Computed values

Formula & Symmetry & System & Functional & Remark & Result \\
\hline
RbNa3Li2Sb2 & R-3m & - & r2SCAN+rVV10 & - & mean atomic volume 26.9 Å^3/atom \\
[Rh2(fum)₂(tz)] (fum = fumarate, tz = tetrazine) & - & - & our DFT code (rVV10) & - & CF4 binding energy 26.8 kJ mol⁻¹; mass density (ρ) 1.10 g/cm^3; largest included sphere diameter 7.05 angstrom; limiting pore diameter 5.5 angstrom \\
Y3Co2 & Pnnm & - & r2SCAN+rVV10 & - & formation energy from the elements -0.02 eV atom⁻¹ \\
Mo5Ge3 & I4/mcm & - & r²SCAN & - & magnetic moment per atom 0.00 μB/atom \\
SnS2 & Fd-3m & (311) surface & r2SCAN+rVV10 & - & surface energy γ 0.55 J/m² \\
PrPt & Pnma & - & r²SCAN & 4f moments left out & magnetic moment per atom 0.00 μB/atom \\
SmPtSi3 & I4mm & (100) surface & RPBE & - & DFT-RPBE adsorption energy E_ads of H 0.09 eV; *CH3 adsorption energy ΔE from RPBE 0.75 eV; relative adsorption energy Ead(H) − Ead(CH3) at the RPBE level -0.66 eV \\
Al24Ga12N36:Zn & - & - & HSE06 momentum matrix elements and transition energies & - & electron capture coefficient (radiative) 1.89 10⁻¹³ cm³/s \\
TiZn & P4/mmm & - & r²SCAN & - & mean atomic volume 15.4 Å^3/atom \\
α-ThSi2-type YbSi2(103) surface & - & - & r2SCAN+rVV10 & - & work function Φ 4.54 eV \\
CeTh2O6 & P-3m1 & - & GGA-PBEsol & - & formation energy from the elements -3.80 eV atom⁻¹ \\
nitrogen-doped SnO with a dopant concentration of 10^17.65 cm⁻³, grown at 475 °C with anion share 1 and a hydrogen partial pressure of 10^0 bar & - & - & VASP (PBEsol with hybrid band edges) & hydrogen from H2 or its compound with the anion, whichever gives it the lower chemical potential & log10 p (cm^-3) 17.63; acceptor ionization energy 0.0606 eV; log10(compensating charge concentration [cm^-3]) 12.07 \\
Cu with 0.15% Zr, 100 nm grains and Σ5(310) boundaries & - & - & PBE segregation energy in McLean's isotherm & - & residual solute content in the grains 0.035 at% \\
Lu2CdS4 & Pnma & (101) surface & r2SCAN+rVV10 & - & surface energy γ 0.89 J/m² \\
Ruddlesden-Popper Sr2MnO4 & - & - & r2SCAN+U & - & ρ_calc 5.45 g/cm^3; signed distance to the hull of all other phases (positive above) -6 meV/atom \\
Pt2Ga2Sn & P6_3/mmc & - & r²SCAN & - & magnetic moment per atom 0.00 μB/atom \\
AuZr3N2 & Cmcm & - & r²SCAN & - & ρ_calc 9.38 g/cm^3; cohesive energy 6.52 eV atom⁻¹; electronic density of states at the Fermi level N(EF) 0.437 per eV per atom \\
Pt-terminated Pt/Co bilayer supported on Ru(0001) at T = 150 °C & - & - & RPBE energies in a Boltzmann average over cells with 0 to 3 CO & - & θ_CO 0.00 ML \\
ThRu & Cmcm & - & r2SCAN+rVV10 & - & mean atomic volume 22.0 Å^3/atom \\
BaP(210) surface & Fm-3m & - & r2SCAN+rVV10 & - & surface energy γ 0.56 J/m² \\
Li2ZnGeO4 & I-4 & - & r2SCAN+rVV10 & - & formation energy from the elements -2.06 eV atom⁻¹ \\
LaSnTe3 & P4/nmm & - & r2SCAN+rVV10 & - & mean atomic volume 32.0 Å^3/atom \\
GdPdAl & P-62m & - & r²SCAN & - & ρ_calc 7.97 g/cm^3; signed distance to the hull of all other phases (positive above) 8 meV/atom; cohesive energy 4.76 eV atom⁻¹; electronic density of states at the Fermi level N(EF) 0.55 per eV per atom \\
Mo3S6Br2 & Amm2 & - & r2SCAN+D4 & - & formation energy from the elements -0.78 eV atom⁻¹ \\
tetragonal BiOCl & - & - & r2SCAN+rVV10 & - & magnetic moment per atom 0.00 μB/atom \\
Mg-MOF-74 with Ni substituted at 1 of the six metal sites and N on the linker rings & - & - & our DFT code (PBE-D4) & - & PH3 binding energy 95.8 kJ mol⁻¹; mass density (ρ) 0.988 g/cm^3; largest included sphere diameter 11.2 angstrom; limiting pore diameter 10 angstrom \\
ThScGe & I4/mmm & - & r²SCAN & the magnetic order is undecided & maximum on-site magnetic moment 0.31 μB; spontaneous magnetization 0.10 T; absolute value of the spin polarization at EF 25 %; min(E_non-FM) − EFM 1.7 meV per magnetic atom \\
MnP-type MoAs(101) surface & Pnma & - & r²SCAN & - & ΔE_O* (functional used in this run) -0.53 eV \\
LuOsB4 & Cmmm & - & r²SCAN & - & ρ_calc 11.43 g/cm^3; signed distance to the hull of all other phases (positive above) 7 meV/atom; cohesive energy 6.83 eV atom⁻¹; electronic density of states at the Fermi level N(EF) 0.16 per eV per atom \\
La3SbSe3 & Cc & neutral Se vacancy (V_{Se}) & r2SCAN+rVV10 & - & change in net magnetic moment per vacancy 0.00 μB \\
Σ5(310) symmetric tilt grain boundary of Ag with segregated O and Sc & - & - & our DFT code (PBE) & - & specific grain-boundary energy -1.73 J/m²; work of separation 1.05 J/m²; grain boundary excess volume per unit area 1.55 angstrom \\
GaAs with Zn impurities at 10^18.5 cm⁻³, grown at 900 °C under conditions corresponding to 0.7 on a scale from anion-poor (0) to anion-rich (1) & - & - & our DFT code (r2SCAN) & - & log10 p (cm^-3) 18.50; supersaturation in energy terms -1.16 eV \\